DFT results

4H-silicon carbide, pair made of interstitial H and As incorporated on the Si sublattice (H(i)–As(Si)), 4H polytype, charge +1, spin 1/2, on the quasi-cubic site of Si, about Cs symmetry, nucleus: C with 1 H at 1.13 Å and 3 Si at 1.87 to 1.88 Å, 2.38 Å from the atom with the most spin by r2SCAN on HSE06 geometries (remark: this charge is never the stable one; in a test radical the isotropic part was over 25% off the all-electron value) → A_iso(¹³C) 185 MHz, dipolar ¹³C hyperfine coupling constant T (A∥ = a_iso + 2T) 1.18 MHz